First-principles data

compound  case  functional  result
Ir_Al in NiAl(100) (Al-terminated, top-plane site)  -  rev-vdW-DF2  height of the iridium atom over the uppermost atoms of the pristine surface -0.01 Å; displacement Δr of Ir from its nominal lattice site 0.01 Å; Ir–Al nearest-neighbour distance 2.59 Å; Ir–Ni nearest-neighbour distance 2.64 Å; net charge on iridium (Bader partitioning) -1.90 e; greatest distance moved by a host atom 0.29 Å
substitutional iridium impurity on a host site 2.2 Å below the stepped (211) face of rhodium  -  rev-vdW-DF2  height of the iridium atom over the uppermost atoms of the pristine surface -2.22 Å; displacement Δr of Ir from its nominal lattice site 0.02 Å; Ir–Rh nearest-neighbour distance 2.60 Å; net charge on iridium (Bader partitioning) -0.07 e; greatest distance moved by a host atom 0.01 Å
Si-terminated NiSi₂(111) surface with one Si atom at 3.0 Å depth replaced by Ir  -  rev-vdW-DF2  height of the iridium atom over the uppermost atoms of the pristine surface -2.87 Å; displacement Δr of Ir from its nominal lattice site 0.17 Å; Ir–Si nearest-neighbour distance 2.49 Å; Ir–Ni nearest-neighbour distance 2.58 Å; net charge on iridium (Bader partitioning) -0.91 e; greatest distance moved by a host atom 0.47 Å
substitutional Ir at the Si site 3.3 Å below the Ni/Si-terminated NiSi(010) surface  indices refer to a cell with b < a < c  rev-vdW-DF2  height of the iridium atom over the uppermost atoms of the pristine surface -2.94 Å; displacement Δr of Ir from its nominal lattice site 0.66 Å; Ir–Si nearest-neighbour distance 2.39 Å; Ir–Ni nearest-neighbour distance 2.55 Å; net charge on iridium (Bader partitioning) -0.89 e; greatest distance moved by a host atom 0.96 Å